First-principles data

## amorphous-phase InGaZnO4, 17 O atoms (those within 4 Å of the defect) at an O vacancy holding two H (charge 0; as two H on metals; the missing O was bonded to 1 In, 1 Ga and 1 Zn; nearest metals Ga at 1.8 Å, Zn at 2.2 Å, In at 2.3 Å, Zn at 2.8 Å and Ga at 3.6 Å)
DFT-r2SCAN results
remark: not checked against measurements; a learned potential made the glass; includes a lasting rearrangement of the glass
average defect-induced change in the initial-state O 1s binding energy of the same atoms: -0.07 eV